Simulation summary

compound; system; functional; remark; density of states at the Fermi level in cation plane 7 [per eV per cation]; density of states at the Fermi level in cation plane 8 [per eV per cation]
a shorted capacitor of wurtzite Al0.67Sc0.33N (0001) between Ti-ended TiN(111) electrodes; 8 cation planes thick, ordered alloy with zigzag chains of the rarer cation, rock-salt TiN strained to fit the film, abrupt single-domain model, with Ru in place of the metal of the electrode's first plane at its top interface, polarized toward the top interface, planes counted from the interface that the polarization points away from; r²SCAN+rVV10; "not checked against measurements; the electrode is strained by up to 5.6%"; 0.0054; 0.0095